Simulation summary

reaction Ir(MeCp)(cod)* → Ir(cod)* + (MeCp)* on Ir(111) precovered with 1.2 (MeCp) per nm², 1.61 nm² cell, cod: 1,5-cyclooctadiene by harmonic transition-state theory on rev-vdW-DF2 (remark: this method missed its lab check on clean surfaces' barriers; the path may rise further; any barrier to entering the layer is left out; only an estimate, as no saddle converged; may be too fast, as any rise to the separated fragments isn't counted) => log10 of the reaction probability per collision from the gas (300 °C, if the layer doesn't block it) -5.9
NiCp2 adsorbed on bare RuAl(110), coverage 1.00 per nm², intact by rev-vdW-DF2 (remark: the same calculation in r2SCAN+rVV10 missed its lab check; partly dissociated, with a bond stretched by over 18%) => adsorption energy (negative if bound) -3.54 eV
α-cristobalite SiO2(101) with 2.4 OSiMe3 and 2.4 OH per nm², Cl atom (bonded to Si; accepting an H bond from O; one of 2 alike) of intact adsorbed SiCl2, coverage 0.61 per nm² by PBEsol ΔSCF on r2SCAN+rVV10 geometries (remark: not checked against measurements; one of several forms of this termination; at best metastable, as a reacted form is lower) => core-level Cl 2p3/2 binding-energy shift (relative to Cl bonded to Si in gaseous SiCl2) -2.31 eV
CoSi(100) slab with one Zr atom substituted at the Si site 3.0 Å below its Co/Si-terminated surface by r2SCAN+rVV10 on rescaled rev-vdW-DF2 geometries (remark: the same calculation in rev-vdW-DF2 missed its lab check on pure metals; the slab may have a lower magnetic state) => segregation energy (from the like site 4.4 Å deep, negative if this site is favored) -0.21 eV